Simulation summary

We ran DFT (LDA) on the (001) face of CoNiSi₄ (C2/m, monoclinic) (6.4 Å film) (remark: doubtful: it includes the strain energy of another functional's geometry) and found that its surface energy is 2.17 J/m2.